Simulation summary

Compound; Symmetry; Case; Method; Remark; Result
rock-salt lead monoselenide; Fm-3m; Mg_Pb defect; DD-RSH-CAM; -; "shortest Mg–Se bond length, q = 0 2.79 Å; off-center displacement of Mg (charge state 0) 0.01 Å"
Si(111), with one F on each top Si atom; -; Cl atom (bonded to Si of the surface) of reacted BCl3 (split into BCl2F (with F from the slab, with no bond to the surface) and Cl (on Si)), coverage 0.87 per nm²; HSE06 ΔSCF on r2SCAN+rVV10 geometries; "its lab check passed, but had no case like this; an idealized termination; other products may be lower"; Cl 2p3/2 binding energy (referenced to the vacuum level of the adsorbate-free surface, calibrated to one measured line) 205.35 eV
the gas-phase ligand exchange NiCl2 + GeH4 → NiHCl + GeH3Cl; -; -; transition-state theory with Eckart tunneling on ωB97M-V//ωB97X-D3(BJ); not checked against measurements; "log₁₀ reaction probability per collision (100 °C, high-pressure limit) -12.1; log₁₀ reaction probability per collision (200 °C, high-pressure limit) -10.0; log₁₀ reaction probability per collision (300 °C, high-pressure limit) -8.7; log₁₀ reaction probability per collision (400 °C, high-pressure limit) -7.7"
germanium (space group Fd-3m) substitutionally doped with titanium to 6.8×10²⁰ atoms/cm³ (1.56 atomic percent); -; periodic array of neutral dopants, at the undoped r2SCAN lattice, no spin-orbit coupling, conduction band edge taken at L; LAK on r2SCAN geometries; not checked against measurements; "doping-induced energy shift of the bottom level of the split CB edge manifold 0.030 eV; spectral weight of the lowest level formed by splitting of the conduction band edge E_c 79 %; shift with doping of the next-to-lowest level of the split conduction band minimum (CBM) 0.310 eV; Bloch spectral weight of the next-to-lowest level of the split CB edge 9 %"
AlF3 (aluminium trifluoride); -; F primary knock-on atom (PKA), α-AlF3 structure, bonded to 2 Al, 176-atom cell at 0 K, kicked along [-0.74 -0.26 1 0.58], 97° from pointing at a bonded neighbour, on a line that passes 0.1 Å from the F atom 2.9 Å ahead, one trajectory after a recoil of 24.8 eV; PBEsol on r2SCAN geometries; not checked against measurements; stored defect energy after relaxation 5.28 eV
4H-SiC; P63mc; C on Si's site next to Mg on Si's site, 4H polytype, charge +1, spin 3/2, on the hexagonal site of Si and the quasi-cubic site of Si, about Cs symmetry, nucleus: Si with 4 C at 1.87 to 1.88 Å, 1.87 Å from the atom with the most spin; hybrid DFT (HSE06); the isotropic part lacks core polarization; "²⁹Si Fermi contact term 10.4 MHz; ²⁹Si anisotropic HFCC A_aniso (A∥ = A_iso + 2A_aniso) 0.24 MHz"
Zn_Si in Ti5Si3(0001) (Si/Ti-terminated, site depth 5.1 Å); -; -; rev-vdW-DF2; this method missed its lab check on pure metals; substitutional energy of Zn at the Si site (μ_Zn and μ_Si from the pure solids) 1.79 eV
amorphous ternary oxide containing indium and zinc in a mole ratio of 1 to 2; -; "Zn atom (with a share of the trapped electrons; neighbours O at 1.87, 2.04 and 2.07 Å; nearest metal Zn at 2.41 Å; 1.91 Å from the defect) at an O vacancy with one H 2.9 Å away (charge -1; as H on metal; the missing O was bonded to 1 In and 3 Zn; the metals nearest to the vacant site are Zn at 1.5 Å, Zn at 1.6 Å, Zn at 1.9 Å, In at 2.7 Å and In at 2.9 Å)"; DFT (r2SCAN); "not checked against measurements; a learned potential made the glass; metals trap two of the electrons, and in HSE06 such forms are almost never as stable as charge +1; without the cell's charged background, about 0.2 eV higher per unit of positive charge; with the core hole its sign may differ"; "Zn 1s binding energy shift in the initial-state approximation, relative to the Zn mean in the pristine film 0.78 eV; initial-state Zn 1s core-level shift (CLS) from the same atom's binding energy in the pristine structure 0.94 eV"
HfO2:Ba (6.25 cat%) in the monoclinic P21/c phase with compensating V_O on 3.12% of sites; -; clamped to the polar phase's (001) plane at +2% biaxial strain, in its own lowest orientation, one quasi-random Hf30Ba2O62 cell; DFT-PBEsol; "not checked against measurements; the monoclinic phase is strongly distorted"; energy relative to the polar o-phase (Pca2_1) film -42.1 meV per formula unit
the gas-phase protolysis AlH(CH3)2 + CH3C(O)OH → AlH(CH3C(O)O)(CH3) + CH4; -; -; ωB97M-V//ωB97X-D3(BJ); this method missed its lab check on activation energies; ΔH‡(298 K) relative to separated reactants on the singlet surface -82.5 kJ mol⁻¹
the reaction MoO2Cl2* + B* → MoO2Cl* + BCl* on Mo(110) precovered with 23.2 B per nm²; -; 1.12 nm² cell; r2SCAN+rVV10//rev-vdW-DF2; "the same calculation in rev-vdW-DF2 missed its lab check on clean surfaces' barriers; the barrier may be far too high, as the path may not begin at the reactant's lowest pose"; "activation energy relative to the separately adsorbed reactants 1.19 eV; ΔΔE_TS (covered − clean, each vs. gas phase) 2.93 eV"
the reaction TiCpCl3* → Ti(cyclo[CCHCHCHCH])Cl3* + H* on Si-terminated C54-TiSi2(111) precovered with 5.1 I per nm²; -; 1.36 nm² cell; harmonic transition-state theory on rev-vdW-DF2; "this method missed its lab check on clean surfaces' barriers; the barrier may be too high, as the path starts above the reactants' lowest state; the surface itself rearranges; the layer rearranges into a higher form than its reference, and a lower one may exist; may be too fast, as any rise to the separated fragments isn't counted"; "log10 k_f(200 °C) in s⁻¹ -3.4; log10 k_f(300 °C) in s⁻¹ -0.7; log10 k_f(400 °C) in s⁻¹ 1.2; decadic logarithm of the reactive sticking coefficient at 300 °C in the absence of blocking by the layer -13.3"
cod* → cyclo[CH2CH2CHCHCH2CHCHCH]* + H* step on a Pt(111) slab; -; cod: 1,5-cyclooctadiene; harmonic transition-state theory on rev-vdW-DF2; this method missed its lab check on barriers; "log10 k_f(200 °C) in s⁻¹ 7.5; log10 k_f(300 °C) in s⁻¹ 8.5; log10 k_f(400 °C) in s⁻¹ 9.3; lg(k_rev/s⁻¹) at 300 °C, site-normalised, unit coverages 4.4; log10 γ at 300 °C, γ = reaction probability per gas-surface collision 0.0"
a single Bi adatom on Ru(0001); -; -; DFT-PBEsol; the same calculation in r2SCAN+rVV10 missed its lab check on barriers; activation energy for adatom hopping along the easiest direction 0.109 eV
bare θ-TaN(0001), ending in Ta; -; ordered monolayer of the phosphonic acid C6H7O3P (R-PO(OH)2 → RPO3H* + ½ H2, R = phenyl), 4.48 molecules per nm², 2 per cell; r2SCAN+rVV10 on rev-vdW-DF2 geometries; not checked against measurements; work function Φ of the uncoated substrate 5.24 eV
wurtzite gallium mononitride; P63mc; P_N–F_i, net spin 0 μB at charge +3 and 1 μB at charge +2, in a metastable form at charge +3; DFT (r2SCAN); "it has rearranged away from the named sites; one charge is never the lowest (negative U); one charge would lose its carrier to a band; such barriers missed their lab check, and real ones can be far lower"; "Marcus barrier height for electron trapping at the defect with charge +3 2.10 eV; height of the crossing point above the initial-state minimum in the configuration coordinate diagram, hole capture at q = +2 0.34 eV; Marcus activation energy for hole capture by the defect in charge state +2 0.33 eV"